Computed values

According to r2SCAN+rVV10, the reaction AlMe3 → AlMe2* + Me* (dissociative adsorption) on clean Al(111) (A = 1.10 nm² per surface cell) has a TS bond length of the Al–C bond that is cleaved of 2.79 Å and a lower-bound estimate of the transition structure's imaginary frequency of 89 cm^-1.